crystal  space group  case  functional  remark  energy of substitution [eV]
potassium manganese trichloride (KMnCl3)  I4/mcm, tetragonal  S atom occupying a Cl lattice site (S_Cl) (2-fold site), 1/24 substitution  HSE06 hybrid DFT  -  3.22
Pt4Se10Ti  P-3m1, trigonal  Bi atom occupying a Pt lattice site (Bi_Pt) (site 1 of 2), 1/12 substitution  r2SCAN+D3(BJ)-ATM  doubtful: it includes the strain energy of another functional's geometry  1.32